Computed values

Formula	Symmetry	Case	Method	Remark	Result
HfPd2Ag	P4/mmm, #123	-	HSE06 hybrid DFT	-	density of states within about 0.2 eV of the Fermi level 0.540 states/eV per atom; mean Fermi velocity 5.171 10⁵ m/s; elastic constant C11 217.5 GPa; elastic constant C12 84.42 GPa; elastic constant C13 142.7 GPa; elastic constant C33 194.0 GPa
Au7Pt	Fm-3m, #225	-	HSEsol	-	density of states within about 0.2 eV of the Fermi level 0.218 states/eV per atom
NiAu2Zn	I-4m2	-	r2SCAN+rVV10	-	density of states within about 0.2 eV of the Fermi level 0.352 states/eV per atom; mean Fermi velocity 7.538 10⁵ m/s
Sr2BiH2	I4/mmm	on the lattice of Sr2BiF2	r2SCAN meta-GGA	-	density of states within about 0.2 eV of the Fermi level 0.151 states/eV per atom
Ta2Si	I4/mcm, #140	+2.4% strain along [100], no Poisson relaxation	DFT-LDA	-	density of states within about 0.2 eV of the Fermi level 0.575 states/eV per atom
Ir3Rh	Pm-3m, #221	-	HSE12s	-	density of states within about 0.2 eV of the Fermi level 0.783 states/eV per atom
Mn4Fe3Ni	P4/mmm, #123	-	r2SCAN meta-GGA	doubtful: the cells may be in different spin or electronic states, so their differences needn't come from the stated change	density of states within about 0.2 eV of the Fermi level 0.589 states/eV per atom; spin polarisation near the Fermi level 27.53 %
Cu2Ag	Fd-3m, #227	-	r2SCAN meta-GGA	doubtful: the average over energy may be far from the value at the Fermi level itself, and can even change the other way	density of states within about 0.2 eV of the Fermi level 0.305 states/eV per atom
YTiRuAg	P4mm	-	r2SCAN+SOC	-	density of states within about 0.2 eV of the Fermi level 0.852 states/eV per atom; mean Fermi velocity 2.998 10⁵ m/s
W5Ag	Cmmm, #65	(001) in-plane biaxial strain of +2%	r2SCAN meta-GGA	-	density of states within about 0.2 eV of the Fermi level 0.834 states/eV per atom; energy relative to the unstrained cell 17.43 meV/atom; mean in-plane stress, positive in tension 8.095 GPa
Na2CuSnCl6	R3, #146	-	HSE06 hybrid DFT	-	density of states within about 0.2 eV of the Fermi level 0.202 states/eV per atom
CaIn3Al	I4mm, #107	under 2 GPa	DFT (PBEsol)	-	density of states within about 0.2 eV of the Fermi level 0.266 states/eV per atom
Hf2Ti2C3	I4/mmm, #139	in the Hf2Mo2C3 lattice	AM05	-	density of states within about 0.2 eV of the Fermi level 0.428 states/eV per atom
Mg3InN	Pm-3m, #221	-	OFR2	-	density of states within about 0.2 eV of the Fermi level 0.293 states/eV per atom
SrAg2O2	P-3m1, #164	-	r2SCAN meta-GGA	-	density of states within about 0.2 eV of the Fermi level 0.399 states/eV per atom
Cu3AsTe2Se2	C2, #5	+3% strain along [001], no Poisson relaxation	r2SCAN+SOC	-	density of states within about 0.2 eV of the Fermi level 0.317 states/eV per atom
ScCu4Cd	F-43m, #216	(110) in-plane biaxial strain of -1.2%	optPBE-vdW	-	density of states within about 0.2 eV of the Fermi level 0.492 states/eV per atom; energy relative to the unstrained cell 2.781 meV/atom; mean in-plane stress, positive in tension -2.396 GPa
AgCuZn2	I-4m2	-	HISS+SOC	-	density of states within about 0.2 eV of the Fermi level 0.202 states/eV per atom; mean Fermi velocity 14.12 10⁵ m/s
Pd5SnSe2	I4/mmm, #139	(001) in-plane biaxial strain of +3%	HSE06+D3(BJ)	-	density of states within about 0.2 eV of the Fermi level 0.412 states/eV per atom; mean in-plane stress, positive in tension 3.044 GPa
Co2SiGe2	P-3m1	-	DFT (PBEsol)	-	density of states within about 0.2 eV of the Fermi level 0.496 states/eV per atom; shear modulus (Hill average) 53.93 GPa; Young's modulus (Hill average) 146.0 GPa; elastic constant C11 224.9 GPa; elastic constant C12 138.0 GPa; elastic constant C13 130.8 GPa
IrRhZnGa	F-43m, #216	-	HSE06 hybrid DFT	-	density of states within about 0.2 eV of the Fermi level 0.192 states/eV per atom; mean Fermi velocity 11.68 10⁵ m/s
Sc3IrGa5	P-62m, #189	-	r2SCAN meta-GGA	-	density of states within about 0.2 eV of the Fermi level 0.316 states/eV per atom
HfGe	Pnma, #62	-	v2-sregTM	-	density of states within about 0.2 eV of the Fermi level 0.212 states/eV per atom
Pt2CoAl3	P4/mmm	-	r2SCAN+rVV10	-	density of states within about 0.2 eV of the Fermi level 0.462 states/eV per atom
Ti2Te3	R-3m	-	rVV10	-	density of states within about 0.2 eV of the Fermi level 1.045 states/eV per atom; spin polarisation near the Fermi level 74.56 %; largest spin moment on one atom 0.826 μB
LaAuMn2	R3m, #160	-	r2SCAN meta-GGA	not the ground state	density of states within about 0.2 eV of the Fermi level 0.664 states/eV per atom; mean Fermi velocity 3.052 10⁵ m/s; spin polarisation near the Fermi level -29.24 %; largest spin moment on one atom 4.215 μB
AgCuSb	F-43m, #216	-4.5% (001) biaxial strain, out-of-plane dimension fixed	DFT (PBEsol)	-	density of states within about 0.2 eV of the Fermi level 0.299 states/eV per atom; mean Fermi velocity 10.74 10⁵ m/s; energy relative to the unstrained cell 56.24 meV/atom; mean in-plane stress, positive in tension -12.11 GPa
Zr2Nb2Pd	I4/mmm, #139	-	DFT (PBEsol)	-	density of states within about 0.2 eV of the Fermi level 0.909 states/eV per atom; shear modulus (Hill average) 46.38 GPa; Young's modulus (Hill average) 126.2 GPa; elastic constant C11 221.1 GPa; elastic constant C12 122.6 GPa; elastic constant C13 113.2 GPa
Zr2Co2NiIr	C2/m, #12	-	DFT-LDA	-	density of states within about 0.2 eV of the Fermi level 1.220 states/eV per atom
Zr2MgAl	Pmmm, #47	-	SCAN	-	density of states within about 0.2 eV of the Fermi level 0.766 states/eV per atom; mean Fermi velocity 3.057 10⁵ m/s
WMo5	C2/m, #12	-	SG4	-	density of states within about 0.2 eV of the Fermi level 0.572 states/eV per atom
rock-salt ScS	Fm-3m, #225	+2.4% [110] uniaxial strain	r2SCAN meta-GGA	-	density of states within about 0.2 eV of the Fermi level 0.517 states/eV per atom; mean Fermi velocity 7.322 10⁵ m/s; energy relative to the unstrained cell 4.075 meV/atom; uniaxial stress, positive in tension 2.969 GPa